Computed values

L12 LuAl3 (space group Pm-3m, No. 221)
functional: r2SCAN
magnetic moment: 0.0 μB per atom

Tl5Se2I (space group I4/mcm)
functional: PBE
magnetic moment: 0.0 μB per atom

potassium hafnium telluride (K4HfTe4) (space group Pnma, No. 62)
functional: r²SCAN+rVV10
volume: 41 Å³ per atom

ZrHg2 intermetallic (space group I4/mmm, No. 139)
functional: r²SCAN+rVV10
density: 13.00 g/cm³
cohesive energy: 2.69 eV/atom
states at Fermi level: 0.532 per eV per atom

ordered Cd0.5Zn0.5SiAs2 (space group P2221, No. 17)
functional: a calculation of effective masses (r²SCAN on HSE06's structure, without spin-orbit coupling)
distance from the holes' edge to the other spin's: 0.00 eV
mean mass of the heavier carrier in r2SCAN: 0.34 mₑ

GaGe2P (space group R3m, No. 160)
functional: an optimally tuned hybrid (PBE-based)
tuned share of exact exchange at short range: 23.9 %
spread of the Wannier function that it's tuned on: 4.33 Å²

VO2F (space group Cc, No. 9)
functional: r²SCAN+rVV10
remark: without LO-TO splitting
highest zone-center phonon: 1016 cm⁻¹

LiPd2Cu intermetallic (space group R-3m, No. 166)
functional: r2SCAN
volume: 14 Å³ per atom